Computed values

Boltzmann equation in r2SCAN gives In2F3 (C2/m) a r2SCAN Boltzmann-equation mean phonon linewidth relative to frequency at room temperature of 11.03 %.
Boltzmann equation in r2SCAN predicts that Pt2Se3 (C2/m, no. 12) (temperature: 300) has a r2SCAN Boltzmann-equation mean phonon linewidth relative to frequency at room temperature of 4.63 % and a fractional contribution of intermode tunnelling to κph at room temperature from the phonon Boltzmann equation in r2SCAN of 14.33 %.
Boltzmann equation in r2SCAN predicts that Ba3V4O13 (C2/c, no. 15) has a r2SCAN Boltzmann-equation mean phonon linewidth relative to frequency at room temperature of 11.53 %.
Boltzmann equation in r2SCAN predicts that AgGaGe2Se6 (Cc, no. 9) has a r2SCAN Boltzmann-equation mean phonon linewidth relative to frequency at room temperature of 19.44 %.